First-principles data

Ca6IrAg5 (space group Cmmm), (100) surface, 7.6 Å film | GGA-PBEsol (remark: doubtful) | density of states within about 0.2 eV of the Fermi level: 0.468 states/eV per atom
Ba2As (space group I4/mmm) | r²SCAN | density of states within about 0.2 eV of the Fermi level: 0.541 states/eV per atom
B2 Ti2 W1, thin (100)-oriented layer, about 9 Å thick (on the ordered crystal's own axes) | HSE | density of states within about 0.2 eV of the Fermi level: 0.361 states/eV per atom
Ir5Pt (space group Cmmm), (100) surface, 7.7 Å film | rev-vdW-DF2 (remark: doubtful) | density of states within about 0.2 eV of the Fermi level: 1.394 states/eV per atom
monoclinic Hf2 Ni1 P1 (space group P2₁/m), (0 1 0) face, 3.6 Å film | LDA | density of states within about 0.2 eV of the Fermi level: 1.085 states/eV per atom
Sc2Cu2Sn (space group Cmmm), (110) surface, 7.9 Å film | LDA | density of states within about 0.2 eV of the Fermi level: 0.793 states/eV per atom
tetragonal Co1 Sn4 (space group I4₁/acd), (0 0 1) face, 5.8 Å film | HSE (remark: doubtful) | density of states within about 0.2 eV of the Fermi level: 0.591 states/eV per atom
tetragonal Ag8 Ge1 (space group I4/mmm), (1 0 0) face, 8.6 Å film | HSE | density of states within about 0.2 eV of the Fermi level: 0.258 states/eV per atom